Simulation summary

Q: What does PBE0-D3(BJ)//ωB97X-D3(BJ) give for gaseous Co(SiCl3)⁻ (quartet, anion of: (trichlorosilyl)cobalt) (remark: the doublet is spin-contaminated, so the true gap may differ much; a ground state's spin is unsure)?
A: The electronic energy of the S = 1/2 state relative to the S = 3/2 state is 0.05 eV.

Q: What does GGA-PBEsol give for Be-doped antipolar orthorhombic Pbca HfO2 with 9.38% Be on the cation sites and 4.69% charge-compensating O vacancies on the O sites (stress-free, one quasi-random Hf29Be3O61 cell) (remark: not checked against measurements)?
A: The shortest axis of the pseudocubic unit cell is 4.997 angstrom, the bpc (apc ≤ bpc ≤ cpc) is 5.060 angstrom and the longest pseudocubic lattice constant is 5.191 angstrom.

Q: What does B2GP-PLYP-D3(BJ)//ωB97X-D3(BJ) give for the reaction Zr(SH)4(g) → Zr(SH)3(g) + SH(g) (remark: not checked against measurements)?
A: The bond dissociation energy at 0 K is 3.92 eV.

Task: estimate the HSE06 on r2SCAN+rVV10 geometries result for the 6-cation-layer free-standing (001) slab of α-PbO2-structured TiO2 (Pbcn) (indexed on a 4.5 × 5.5 × 4.9 Å cell, bare) (remark: not checked against measurements; these methods wrongly put other TiO2 phases below rutile).
Answer: ΔE vs. bulk rutile (P42/mnm) 295.6 meV per cation and excess energy of the underlying bulk polymorph over bulk rutile (P42/mnm) -6.7 meV per cation